Compound	Space group	Case	Method	Result
Ca5Se4S	I-4m2	-	HSEsol	ε_inf 4.34; frequency of the lowest-lying optic mode at the zone centre 39 cm⁻¹; frequency of the highest optical mode at the Γ point (LO–TO splitting included) 333 cm⁻¹
Hf3ZrC2	R-3m	(01-12) surface	r²SCAN	γ_surf 1.92 J/m2